Computed values

| formula | symmetry | case | theory | remark | result |
|---|---|---|---|---|---|
| hexagonal lanthana | - | neutral Li interstitial (Liᵢ), 30-atom cell | DFT-PBEsol | - | total magnetic moment per cell 1 μB; largest local magnetic moment (spin contribution) 0.061 μB |
| W₄Rh₅Zn(101) | P4/mmm | 10.9 Å film | r²SCAN+SOC | - | E_vac − EF 4.27 eV |
| TaCo₄Cu | F4̄3m | neutral Co-site vacancy (V_{Co}), 24-atom cell, from the pure elements | DFT-HSE06 | doubtful: it includes the strain energy of another functional's geometry | formation energy E_f 0.42 eV |
| Ca₂Mg₅As₃N₂ | I4/mmm | neutral C interstitial (Cᵢ), 24-atom cell | HSE12s | - | near-Fermi-level density of states (DOS, window half-width ≈ 0.4 eV) 0.004 states/eV per atom |
| Ca6Zn5Ga | Cmmm | (010) surface, 22.9 Å film | SG4 | - | calculated E_gap 0.00 eV |
| Ca3PtAl3Sn2 | P-62m | (10-10) surface, 12.5 Å film | DFT-HSE06 | - | near-Fermi-level density of states (DOS, window half-width ≈ 0.2 eV) 0.367 states/eV per atom |
| Fe₂Co₃ | I4/mmm | Ir at the Co position (Ir_{Co}) (8-fold site), 1 in 15 | DFT-PBEsol | - | substitution energy 0.29 eV |
| Ga₃B₃NAs₅ | P2 | neutral N self-interstitial (Nᵢ), 24-atom cell, from the pure elements | PBEsol+D3(BJ) | doubtful: it includes the strain energy of another functional's geometry | formation energy E_f -0.10 eV |
| V₅P₃N | P6₃/mcm | neutral O interstitial (Oᵢ), 36-atom cell | DFT-r2SCAN | - | near-Fermi-level density of states (DOS, window half-width ≈ 0.4 eV) 0.779 states/eV per atom |
| Cu4SiGe | Imma | - | PET-OMAD-S (machine-learned potential) | - | largest normal-mode wavenumber at the simulation cell's Brillouin-zone center 323.1 cm^-1; energy of mixing ΔE_mix (reference states: Cu₂Ge and Cu₂Si, both in space group P4/nmm) 5.512 meV per atom |
| ZrV₃C₄ | R3̄m | - | DFT-r2SCAN | - | near-Fermi-level density of states (DOS, window half-width ≈ 0.4 eV) 0.465 states/eV per atom |
| ZrTiSn2Te8 | Cm | - | DFT-HSE06 | - | calculated E_gap 0.57 eV |
| Sr₂CrNbO₆ | C2/m | neutral Sr-site vacancy (V_{Sr}), 30-atom cell | DFT-PBEsol | not the ground state | total magnetic moment per cell 7 μB; largest local magnetic moment (spin contribution) 1.898 μB |
| Ca3Mg2Au3 | P-31m | neutral Ca vacancy, 48-atom cell, from the pure elements | OFR2 | doubtful: it includes the strain energy of another functional's geometry | formation energy E_f 2.11 eV |
| SrCo₅P₂ | Immm | - | DFT-PBEsol | - | formation enthalpy -0.48 eV per atom |
| La₂CoSi | R3m | - | DFT-r2SCAN | - | formation enthalpy -0.44 eV per atom |